Relaxed structures from a DFT study of the gas-phase protolysis RhF6 + H2O2 → Rh(OOH)F5 + HF

They can include metastable forms and fragments. Learned potentials proposed many of the starting structures.

A free molecule (5 F, 1 H, 2 O and 1 Rh atoms, doublet), relaxed in ωB97X-D3(BJ):
9
pbc="F F F"
Rh 0.141 -0.617 0.485
F 0.23 -1.846 -0.849
F 0.038 -1.837 1.818
F 1.992 -0.601 0.608
F 0.061 0.83 1.582
F -1.71 -0.591 0.318
O 0.325 0.774 -1.079
O -0.631 1.651 -1.057
H -0.445 2.238 -1.826

A free molecule (5 F, 1 H, 2 O and 1 Rh atoms, quartet), relaxed in ωB97X-D3(BJ):
9
pbc="F F F"
Rh 0.676 -0.405 0.168
F 1.147 1.351 0.55
F 2.187 -1.018 0.956
F 1.387 -0.236 -1.492
F -0.337 -0.452 1.675
F 0.159 -2.14 -0.237
O -1.069 0.277 -0.811
O -1.693 1.183 -0.122
H -2.456 1.441 -0.687

The reactants' complex (6 F, 2 H, 2 O and 1 Rh atoms, quartet), relaxed in ωB97X-D3(BJ):
11
pbc="F F F"
Rh 0.83 0.308 0.796
F 1.335 1.883 1.552
F -0.104 -0.201 2.25
F 0.257 -1.374 -0.055
F 2.365 -0.465 1.393
F -0.832 1.117 0.117
F 1.563 0.738 -0.802
O -1.41 -1.205 -1.753
H -0.635 -1.308 -0.975
O -1.928 -0.021 -1.672
H -1.439 0.526 -0.851
